{"formula": "Sc₂Pt₂O₇", "sg": "Fd3̄m", "case": "mobile electrons", "xc": "HSE06 with spin–orbit coupling", "thermoelectric power at 300 K and a carrier density of 1e+18 cm⁻³ [μV K⁻¹]": -554, "thermoelectric power at 300 K and a carrier density of 1e+19 cm⁻³ [μV K⁻¹]": -357, "thermoelectric power at 300 K and a carrier density of 1e+20 cm⁻³ [μV K⁻¹]": -171, "thermoelectric power at 300 K and a carrier density of 1e+21 cm⁻³ [μV K⁻¹]": -46}
{"formula": "Ag₂BaGeSe₂S₂", "sg": "C2", "case": "mobile electrons", "xc": "HSE06 with spin–orbit coupling", "thermoelectric power at 300 K and a carrier density of 1e+18 cm⁻³ [μV K⁻¹]": -378, "thermoelectric power at 300 K and a carrier density of 1e+19 cm⁻³ [μV K⁻¹]": -202, "thermoelectric power at 300 K and a carrier density of 1e+20 cm⁻³ [μV K⁻¹]": -74, "thermoelectric power at 300 K and a carrier density of 1e+21 cm⁻³ [μV K⁻¹]": -33}